Simulation summary

Sr-Ag-Cd compound Sr2AgCd (P21/m, #11); r²SCAN; Debye temperature from elastic constants 156.2 K
Co-In compound CoIn8 (P-62m, #189), -1.5% equibiaxial strain in (0001); MS-B86bl; density of states within about 0.2 eV of the Fermi energy 0.476 states/eV per atom
WAs (tungsten arsenide) (Cmcm, #63), +3% equibiaxial strain in (001); DFT-LDA; density of states within about 0.4 eV of the Fermi energy 0.599 states/eV per atom; strain-induced change in total energy 20.58 meV per atom; mean in-plane normal stress in the tension-positive convention 3.929 GPa
C6H8N2O2 (P21/c, #14), at 3 GPa; HSE06+D3(BJ); calculated min. direct gap 3.221 eV
Co-Pt-Pd compound Co2PtPd (P4/nmm, #129); r²SCAN; frequency of the lowest Γ-point optical mode (negative values denote imaginary frequencies) 57.72 1/cm
Fe-Ga compound Fe5Ga (P4/mmm, #123), same cell size and shape as Fe5Si; PBEsol+DMFT; maximum dynamically screened moment of a d shell in the paramagnetic state 2.003 μB; max. instantaneous d moment 2.448 μB
Ge3Sn8C (P3m1), -1.5% biaxial strain in the (0001) plane; HSE; calculated energy gap 0.0 eV
C8H6O2 (P21/c, #14); TASK (remark: doubtful); average electron effective mass 5.80 m₀